Calculations on TbCr$_{3}$Te$_{3}$ (P$\bar{3}$m1, #164) with r²SCAN yield a calculated density of 6.61 g/cm³, an energy relative to competing phases of 416 meV per atom and a N(E$_{F}$) of 0.46 per eV per atom.
Calculations on Sc$_{2}$TiAl (Cmcm, #63) with r²SCAN yield a calculated density of 3.41 g/cm³, an energy relative to competing phases of 41 meV per atom, an atomization energy per atom of 4.34 eV atom⁻¹ and a N(E$_{F}$) of 0.73 per eV per atom.